Compound; Space group; Functional; Result; experiment
Ag2SeO3; P21/c; HSE06; "computed smallest direct gap 3.48 eV; calculated density 6.13 g/cm^3; formation energy with respect to competing phases -40 meV atom⁻¹"; density = 5.93 g/cm³ (298 K)
Mn2FeGeO6; Pna21; r2SCAN+U; "calculated density 5.12 g/cm^3; formation energy with respect to competing phases 100 meV atom⁻¹"; -